DFT results

DFT-HSE06 predicts that tetragonal hafnium zirconium titanium nitride Hf2ZrTiN4 (space group P4mm) has an energy of formation of -1.8 eV per atom.
PET-MAD-S 1.6 (machine-learned potential) gives monoclinic silver scandium fluoride Ag5ScF8 (space group C2/m) an energy of formation of -2.0 eV per atom.